Calculated properties

| Formula | Space group | Case | Functional | Remark | Result |
|---|---|---|---|---|---|
| Y2Ni2Ga(010) | Immm, #71 | 13.2 Å slab | PET-OMat-S (machine-learned potential) | - | surface energy per unit area 1.30 J/m2 |
| Ti5Ta3N4 | P4mm | Nb substituting for Ti (site 1 of 5), 1 in 20 | r2SCAN+SOC | doubtful: it includes the strain energy of another functional's geometry | substitution energy 0.29 eV |
| Hf15Te10Br2 | Cm | close pair | r2SCAN | - | average DOS within approximately ±0.4 eV of the Fermi level 0.488 states/eV per atom |
| W2TiMoTe8 | Pmm2 | - | r2SCAN-L | - | average DOS within approximately ±0.4 eV of the Fermi level 0.448 states/eV per atom |
| Sr3MnN3 | P63/m | (0001) surface, 13.0 Å film | PBEsol | - | surface energy per unit area 0.65 J/m2 |
| InGa5P3Sb3 | P1, #1 | neutral In(Sb) defect (site 3 of 3), 24-atom supercell, referenced to the pure elements | LDA | doubtful: it includes the strain energy of another functional's geometry | ΔE_f 0.89 eV |
| Cd2Zn3S2Te3(11-20) | R3m, #160 | 4.2 Å slab | HSE06 | - | electron affinity (EA) 3.04 eV |
| Ag4SiSe4(010) | Cm, #8 | 13.2 Å slab | r2SCAN+D3(BJ) | doubtful: the gap is so narrow that the bands may be crossed or inverted | calculated minimum direct band gap 0.283 eV |
| MgCd4Zn2Te7 | Imm2, #44 | neutral Mg(Zn) defect (site 1 of 2), 28-atom supercell, referenced to the pure elements | WC | doubtful: it includes the strain energy of another functional's geometry | ΔE_f -1.15 eV |
| La6Al7 | R-3m, #166 | - | BLYP | doubtful: it includes the strain energy of another functional's geometry | E_form -0.36 eV atom⁻¹ |
| Ta2CS2 | C2/m, #12 | - | HSE06+D3(BJ) | - | atomic volume 15.0 Å^3/atom |
| La10N2O4Se7S | Cm | - | HSE06 | doubtful: it includes the strain energy of another functional's geometry | ΔH_mix relative to La5NO2S4 (C2/m) and La5NO2Se4 (C2/m) -5.145 meV/atom |
| HfPd3Te7Se | P3m1, #156 | Pt(Pd) defect (site 3 of 3), 1 out of 9 | rVV10 | - | average DOS within approximately ±0.4 eV of the Fermi level 0.475 states/eV per atom |
| Zn2C2P3N | Cc, #9 | - | HSE06 | - | atomic volume 21.1 Å^3/atom |
| Mg2CdHgSe4(11-20) | P3m1, #156 | 4.3 Å slab | PBEsol | - | surface energy per unit area 0.31 J/m2 |
| Fe6Ga | R-3m, #166 | - | PBEsol | - | average DOS within approximately ±0.2 eV of the Fermi level 1.026 states/eV per atom; spin polarization P close to the Fermi level 12.14 %; maximum spin magnetic moment on a single atom 2.283 Bohr magnetons |
| Pd2GeO6 | C2/m, #12 | 2D sheet, layer count 1 | r2SCAN+D3(BJ) | - | hole effective mass (harmonic mean over directions) 3.214 m₀ |
| K2CuVS4 | Fddd | (100) surface, 6.7 Å film | r2SCAN | - | workfunction 4.00 eV |
| RbCuO | I4/mmm, #139 | Ba(Rb) defect, 1 out of 12 | TM | doubtful | total spin magnetic moment of the cell 0.252 Bohr magnetons; maximum spin magnetic moment on a single atom 0.005 Bohr magnetons |
| Sn2Se3Te | Pmn2_1, #31 | 2D sheet, layer count 1 | PET-OMAD-S (machine-learned potential) | doubtful: it includes the strain energy of another functional's geometry | E_form -0.25 eV atom⁻¹ |
| La3Al2Sn2(100) | Immm, #71 | 11.0 Å slab | r2SCAN+SOC | doubtful: it includes the strain energy of another functional's geometry | surface energy per unit area 1.01 J/m2 |
| Li2HgBr4 | P-42m | Sb substituting for Hg, 1 in 4 | PBEsol+D3(BJ) | doubtful: it includes the strain energy of another functional's geometry | substitution energy 1.82 eV |
| HfZrMoIr | F-43m, #216 | neutral Hf(Ir) defect, 32-atom host supercell | AM05 | - | average DOS within approximately ±0.4 eV of the Fermi level 0.686 states/eV per atom |
| Sc3Ti5N8 | R-3m | neutral N vacancy (next to 3 Sc and 3 Ti), 32-atom cell, from the pure elements | PET-OMat-S (machine-learned potential) | - | ΔE_f 3.52 eV |
| quaternary Heusler MnRhCoSn(110) | F-43m, #216 | 6.4 Å slab | r2SCAN | doubtful | workfunction 4.54 eV |
| LaYCu2O2Te2 | P4mm, #99 | I(Te) defect (site 1 of 2), 1 out of 8 | r2SCAN | - | ⟨d_NN⟩ (dopant site, 4-fold coordination) 3.487 Å; atomic volume change ΔΩ/Ω_0 3.504 % |
| stannite-type Cu2CdSnS4 | - | Pd(Cu) defect, 1 out of 8 | r2SCAN | - | substitution energy 1.02 eV |
| Sn2Nb2O7 | C2/m | Ga substituting for Sn, 25% Ga | r2SCAN | - | total spin magnetic moment of the cell 1 Bohr magnetons |
| Mo3S3SeTe2 | Cm, #8 | 2D sheet, layer count 1 | r2SCAN+rVV10 | doubtful | electron affinity (EA) 3.52 eV |
| Hf4Ti3N7 | R3m | O substituting for N (site 7 of 7), 4.76% O | r2SCAN | - | cell parameter a 3.128 Å; c-axis length 53.35 Å; ⟨d_NN⟩ (dopant site, 6-fold coordination) 2.305 Å; atomic volume change ΔΩ/Ω_0 0.189 % |
| Pt5Cu7 | C2/m | neutral Cu-on-Pt antisite (site 3 of 3), 36-atom cell | r2SCAN | - | mean outward displacement of first-shell atoms from the defect site -0.036 Å; largest host-atom relaxation distance 0.064 Å |
| Ca4Rh3H12 | Im-3m | O substituting for H (1-fold site), 1 in 24 | r2SCAN | - | cell parameter a 7.247 Å; mean dopant–nearest-neighbour distance 2.098 Å; atomic volume change ΔΩ/Ω_0 -0.248 % |